Calculated properties

BaAu3Bi3 in Pmmn by DFT (PBEsol) => bulk modulus B 67 GPa
rhombohedral TiTaC2 in R-3m, no. 166 by DFT (r2SCAN) => bulk modulus B 298 GPa
cubic AlNb3N4 in Pm-3m, no. 221 by DFT (PBEsol) => bulk modulus B 300 GPa
LaTi4N6 in Cmcm by DFT (r2SCAN) => bulk modulus B 229 GPa
tetragonal Pt2NiGe in P4/mmm, no. 123 by DFT (r2SCAN) => bulk modulus B 223 GPa
Ca3Au2Zn2P4 in P-3m1 by DFT (r2SCAN) => bulk modulus B 76 GPa
hexagonal Ti6ZnSn in P-6m2, no. 187 by DFT (r2SCAN) => bulk modulus B 109 GPa
Sc3ZrO in C2/m by DFT (r2SCAN) => bulk modulus B 87 GPa
Tl2GeSe3 in P-1 by DFT (r2SCAN) => bulk modulus B 16 GPa
orthorhombic Y3RuGe2 in Pnma, no. 62 by DFT (r2SCAN) => bulk modulus B 80 GPa
orthorhombic Sr2IrO5 in Pnma, no. 62 by DFT (r2SCAN) => bulk modulus B 100 GPa
orthorhombic Ti3CoN in Cmcm, no. 63 by DFT (r2SCAN) => bulk modulus B 186 GPa
IrSb2 in P21/c by r²SCAN+rVV10 => bulk modulus B 134 GPa
tetragonal FeNi5P in P4/mmm, no. 123 by DFT (r2SCAN) => bulk modulus B 208 GPa
Zr8SnSi7 in P-1 by DFT (r2SCAN) => bulk modulus B 141 GPa
Heusler Co2FeGe in Fm-3m, no. 225 by DFT (r2SCAN) => bulk modulus B 212 GPa
hexagonal zirconium monoxide by DFT (r2SCAN) => bulk modulus B 211 GPa
monoclinic BaGa2As2 in P2_1/c, no. 14 by r²SCAN+rVV10 => bulk modulus B 45 GPa
ZnMn2Se4 in Fd-3m by DFT (r2SCAN) => bulk modulus B 68 GPa
rhombohedral potassium lanthanum sulfide (KLaS2) in R-3m, no. 166 by r²SCAN+rVV10 => bulk modulus B 42 GPa
hexagonal ZnSc3N2 in P6_3/mmc, no. 194 by DFT (r2SCAN) => bulk modulus B 125 GPa
double perovskite Ba2InSbO6 by DFT (r2SCAN) => bulk modulus B 149 GPa
rhombohedral Zn2Ni3SbO8 in R-3m, no. 166 by DFT (r2SCAN) => bulk modulus B 178 GPa
orthorhombic Cd4SeS3 in Pmn2_1, no. 31 by r²SCAN+rVV10 => bulk modulus B 61 GPa
orthorhombic LiSr2Ge3 in Fmmm, no. 69 by r²SCAN+rVV10 => bulk modulus B 46 GPa
triclinic CuMn2(PO4)3 in P-1, no. 2 by DFT (r2SCAN) => bulk modulus B 72 GPa
monoclinic Dy3Sc2S7 in C2/m, no. 12 by DFT (r2SCAN) => bulk modulus B 88 GPa
rhombohedral Zr2BS in R-3m, no. 166 by DFT (r2SCAN) => bulk modulus B 144 GPa
orthorhombic Y2Ir2Sn in Immm, no. 71 by r²SCAN+rVV10 => bulk modulus B 132 GPa
Mn2Pd5Sn in Pbam by r²SCAN+rVV10 => bulk modulus B 159 GPa
Sr3Pd2Au3 in Cmcm by DFT (PBEsol) => bulk modulus B 50 GPa
monoclinic YGaTe2 in P2_1/m, no. 11 by r²SCAN+rVV10 => bulk modulus B 56 GPa